1. CuHg$_{2}$GaTe$_{3}$S (Cm), +2.4% equibiaxial strain in (001): PBEsol maximum first-shell Te–neighbour separation r$_{max}$ 2.811 Å, (001) out-of-plane strain -3.135 %